Calculated properties

HSE predicts that a Si vacancy near the interface of nitrided SiO2 on the polar faces of 4H-SiC (0.6 Å into the 4H-SiC from interface 1, the Si face, (0001), of 4H-SiC against nitrided SiO2, at a site bonded to 3 C + 1 N) (remark: one site in one model; the defect moves or rebonds away from this site; this method missed its lab check) has a C-13 Fermi contact hyperfine constant A_iso of the most spin-polarized atom, charge state +1 of 132.8 MHz.